bare CoSi2(111), ending in a Si-Co-Si trilayer, Pt atom (bonded to 8 C) of intact adsorbed Pt(MeCp)Me3, coverage 0.91 per nm²; r2SCAN+rVV10; shortest bond length Pt-C 2.05 Å; longest bond length Pt-C 2.45 Å; height above the adsorbate-free surface's top heavy atom 4.5 Å
clean (110) surface of tungsten, Pt atom (in C8H13Pt; bonded to 4 C, and to 4 W of the surface) of reacted Pt(MeCp)Me3 (split into C8H13Pt (on W) and CH3 (on W)), surface concentration Γ = 0.88 nm⁻²; r2SCAN+rVV10 (remark: other products may be lower); shortest bond length Pt-C 2.12 Å; longest bond length Pt-C 2.31 Å; shortest bond length Pt-W (to the surface) 2.65 Å; longest bond length Pt-W (to the surface) 3.25 Å; height above the adsorbate-free surface's top heavy atom 2.1 Å
clean (010)-oriented NiSi surface (Pnma convention, b shorter than a and c), Pt atom (bonded to 4 C, and to Si of the surface) of intact adsorbed Pt(MeCp)Me3, surface concentration Γ = 0.89 nm⁻²; r2SCAN+rVV10 (remark: the thin slab distorts; the surface is metastable, as it has a lower form; partly dissociated, with a bond stretched by over 18%; at best metastable, as a reacted form is lower); shortest bond length Pt-C 2.04 Å; longest bond length Pt-C 2.32 Å; bond length Pt-Si (to the surface) 2.47 Å; height above the adsorbate-free surface's top heavy atom 2.6 Å